DFT results

Crystal; System; Functional; Remark; Result
amorphous In-Ga oxide (In:Ga = 1:1); "O atom (bonded to 1 In and 2 Ga; 3.32 Å from the defect) at interstitial H (charge -1; as a hydroxyl; nearest metals In at 2.4 Å, Ga at 2.4 Å, Ga at 2.5 Å, Ga at 2.8 Å and Ga at 3.1 Å)"; HSE06 on r2SCAN geometries; "such values missed their lab check; a learned potential made the glass; it may ionize in a larger cell; metals trap two of the electrons, and in HSE06 such forms are almost never as stable as charge +1"; C_Q (e²qQ/h) of ¹⁷O 5.85 MHz
In-Zn-O in the amorphous phase (In:Zn at. ratio 1:2); "O atom (bonded to 1 In and 3 Zn; 2.73 Å from the defect) at an O vacancy holding one H (charge +1; as H on metal; the missing O was bonded to 1 In and 3 Zn; nearest metals Zn at 1.7 Å, Zn at 2.0 Å, Zn at 2.3 Å, In at 2.8 Å and In at 3.1 Å)"; r2SCAN meta-GGA; "such values missed their lab check; a learned potential made the glass; includes a lasting rearrangement of the glass; the sign means little, as η is near 1"; "C_Q (e²qQ/h) of ¹⁷O -2.37 MHz; asymmetry parameter η of the electric field gradient tensor 0.91"
amorphous Ga2O3; "O atom (bonded to 3 Ga; 2.99 Å from the defect) at an O vacancy (charge 0; the missing O was bonded to 3 Ga; nearest metals Ga at 1.4 Å, Ga at 1.8 Å, Ga at 2.2 Å, Ga at 2.8 Å and Ga at 3.0 Å)"; LAK on r2SCAN geometries; "such values missed their lab check; a learned potential made the glass"; C_Q (e²qQ/h) of ¹⁷O 4.28 MHz
amorphous In-Zn oxide (In:Zn = 2:1); "O atom (bonded to 4 In; 2.60 Å from the defect) at interstitial H (charge +1; as a hydroxyl; nearest metals Zn at 2.3 Å, In at 2.6 Å, In at 2.7 Å, In at 2.7 Å and In at 2.8 Å)"; r2SCAN meta-GGA; "such values missed their lab check; a learned potential made the glass; the structure isn't a minimum in HSE06"; "C_Q (e²qQ/h) of ¹⁷O 3.05 MHz; asymmetry parameter η of the electric field gradient tensor 0.80"
In-Ga-O in the amorphous phase (In:Ga at. ratio 2:1); "O atom (bonded to 4 In; 3.65 Å from the defect) at interstitial H (charge +1; as a hydroxyl; nearest metals In at 2.5 Å, In at 2.5 Å, In at 2.8 Å, In at 3.0 Å and In at 3.1 Å)"; HSE06 on r2SCAN geometries; "such values missed their lab check; a learned potential made the glass"; C_Q (e²qQ/h) of ¹⁷O 1.95 MHz
amorphous phase of In-Ga-Zn-O with 2:3:1 cation stoichiometry; O atom (bonded to 2 In and 2 Zn at 2.03 to 2.16 Å), undefected host, quenched structure no. 7; LAK on r2SCAN geometries; "such values missed their lab check; a learned potential made the glass"; C_Q (e²qQ/h) of ¹⁷O 2.82 MHz
amorphous In-Ga oxide (In:Ga = 1:2); "O atom (bonded to 2 In and 2 Ga; 2.89 Å from the defect) at an O vacancy (charge +2; the missing O was bonded to 1 In and 3 Ga; nearest metals Ga at 1.8 Å, Ga at 2.3 Å, In at 2.8 Å, Ga at 3.2 Å and Ga at 3.5 Å)"; LAK on r2SCAN geometries; "such values missed their lab check; a learned potential made the glass"; C_Q (e²qQ/h) of ¹⁷O 2.91 MHz
amorphous In-Ga-Zn oxide (In:Ga:Zn = 3:1:1); "O atom (bonded to 4 In; 2.58 Å from the defect) at an O vacancy holding one H (charge +1; as H on metal; the missing O was bonded to 2 In, 1 Ga and 1 Zn; nearest metals Ga at 1.7 Å, In at 2.2 Å, In at 2.3 Å, Zn at 2.7 Å and Ga at 3.2 Å)"; HSE06 on r2SCAN geometries; "such values missed their lab check; a learned potential made the glass; includes a lasting rearrangement of the glass"; C_Q (e²qQ/h) of ¹⁷O -3.12 MHz